Computed values

According to vdW-DF-C09, MoMnF5 (C2/c) has a reciprocal of the direction-averaged inverse hole effective mass of 3.534 mₑ and a largest on-site spin moment of 4.551 μ_B.